Compound  Symmetry  System  Theory  ΔE vs. the undeformed cell [meV/atom]  avg. in-plane stress (+ = tension) [GPa]
Cu3Se2Te  P3m1  +2% biaxial strain in the (0001) plane, other dimensions held  PET-OMAD-S (machine-learned potential)  7.200  2.725
A15 trivanadium silicide  -  +1.5% biaxial strain in the (001) plane  GGA-PBEsol  3.205  4.090